Computed values

1. Be1 S2 Se2 Zn3 (#38): PBEsol harmonic mean of the directional hole effective masses 0.355 m_e, GH 35.67 GPa, Hill-averaged Young's modulus 92.26 GPa, isotropic Poisson ratio (VRH) 0.293, longitudinal sound speed in the polycrystalline material 5.161 km s⁻¹
2. Hg1 Te6 Zn5 (#21): PBEsol harmonic mean of the directional hole effective masses 0.171 m_e, GH 21.97 GPa, Hill-averaged Young's modulus 57.31 GPa, isotropic Poisson ratio (VRH) 0.304, longitudinal sound speed in the polycrystalline material 3.551 km s⁻¹
3. RbLi2YCl6 (R-3): PBEsol (remark: doubtful) harmonic mean of the directional hole effective masses 1.446 m_e
4. CaSnP2 (I-42d): r2SCAN harmonic mean of the directional hole effective masses 0.487 m_e
5. C4 Cu1 N3 (#46): rVV10 (remark: doubtful) harmonic mean of the directional hole effective masses 1.489 m_e
6. As1 P3 Si2 Sr2 (#5): HISS harmonic mean of the directional hole effective masses 0.382 m_e, GH 26.98 GPa, Hill-averaged Young's modulus 70.40 GPa, highest zone-center phonon frequency of the computed cell 512.8 cm⁻¹, energy relative to the composition-weighted average of SrSiAs₂ and SrSiP₂ in their I-42d forms 1.849 meV atom⁻¹, isotropic Poisson ratio (VRH) 0.305
7. Ca1 O6 W1 Zn2 (#146): r2SCAN+D3(BJ) harmonic mean of the directional hole effective masses 1.958 m_e
8. half-Heusler HfRhBi: r2SCAN+rVV10 harmonic mean of the directional hole effective masses 0.240 m_e
9. As3 Cd2 P1 Pb1 Si1 (#1): r2SCAN (remark: doubtful: the gap is so narrow that the bands may be inverted) harmonic mean of the directional hole effective masses 0.097 m_e
10. K2 S3 Se1 Sn1 Th1 (#6): PBEsol (remark: doubtful) harmonic mean of the directional hole effective masses 0.568 m_e
11. Pb2 S1 Se2 Sn2 Te1 (#25): TASK harmonic mean of the directional hole effective masses 0.106 m_e
12. Bi2 Ca1 Cd1 Cs2 (#115): PBEsol (remark: doubtful: the gap is so narrow that the bands may be inverted) harmonic mean of the directional hole effective masses 0.477 m_e
13. CsKH2S2 (Pm): r2SCAN (remark: doubtful) harmonic mean of the directional hole effective masses 1.112 m_e
14. Al1 Rb1 S2 (#40): LDA (remark: doubtful) harmonic mean of the directional hole effective masses 1.897 m_e
15. beta-Sn₃N₄ (#176): LDA harmonic mean of the directional hole effective masses 3.299 m_e
16. InGa3Al2Sb6 (Pmm2): TASK harmonic mean of the directional hole effective masses 0.145 m_e
17. Au1 Cl1 I1 Rb1 (#160): optPBE-vdW (remark: doubtful: it relaxed to a cell whose proportions differ from the given one's by over 8%) harmonic mean of the directional hole effective masses 1.733 m_e
18. Al2 O6 Sr1 Ti1 (#148): r2SCAN (remark: doubtful) harmonic mean of the directional hole effective masses 1.048 m_e
19. Mg4S2SeTe (Cm): MGGAC (remark: doubtful) harmonic mean of the directional hole effective masses 0.719 m_e
20. RbCuS (Cmcm): r2SCAN+D4 (remark: doubtful) harmonic mean of the directional hole effective masses 1.414 m_e
21. H6 Mg1 Rb1 Rh1 (#216): r2SCAN (remark: doubtful) harmonic mean of the directional hole effective masses 4.293 m_e
22. Al1 Au1 Se2 (#13): mBEEF harmonic mean of the directional hole effective masses 0.439 m_e
23. CsNaMg2As2 (P4mm): r2SCAN harmonic mean of the directional hole effective masses 0.634 m_e
24. Li1 O6 Sc2 Ta1 (#146): PBEsol (remark: doubtful) harmonic mean of the directional hole effective masses 2.963 m_e
25. Cd2 Hg2 Mg1 S5 (#44): PBEsol harmonic mean of the directional hole effective masses 0.255 m_e, GH 16.90 GPa, Hill-averaged Young's modulus 46.34 GPa, isotropic Poisson ratio (VRH) 0.371, longitudinal sound speed in the polycrystalline material 3.876 km s⁻¹
26. Al2 As4 Mg1 Sn1 (#121): optB86b-vdW harmonic mean of the directional hole effective masses 0.186 m_e
27. Lu3ScS4F4 (I4mm): PBEsol harmonic mean of the directional hole effective masses 0.467 m_e, GH 62.69 GPa, Hill-averaged Young's modulus 160.5 GPa, highest zone-center phonon frequency of the computed cell 401.3 cm⁻¹, energy relative to the composition-weighted average of ScSF and LuSF in their P4/nmm forms 9.054 meV atom⁻¹, isotropic Poisson ratio (VRH) 0.280
28. Ag1 C1 N1 (#183): r2SCAN+D3(BJ) harmonic mean of the directional hole effective masses 1.262 m_e
29. Ba1 Ge1 S2 (#6): r2SCAN harmonic mean of the directional hole effective masses 1.287 m_e
30. ZnAlSbTe (R3m): PBEsol harmonic mean of the directional hole effective masses 0.185 m_e, GH 26.44 GPa, Hill-averaged Young's modulus 67.69 GPa, second-order elastic constant C11 91.18 GPa, second-order elastic constant C12 33.68 GPa
31. K2 Pb2 Se4 Sr1 (#12): PBEsol (remark: doubtful) harmonic mean of the directional hole effective masses 0.859 m_e
32. N2 S2 Sr5 (#12): PBEsol harmonic mean of the directional hole effective masses 2.091 m_e, GH 26.02 GPa, Hill-averaged Young's modulus 67.02 GPa, isotropic Poisson ratio (VRH) 0.288, longitudinal sound speed in the polycrystalline material 4.667 km s⁻¹, speed of sound (shear waves, polycrystal) 2.546 km s⁻¹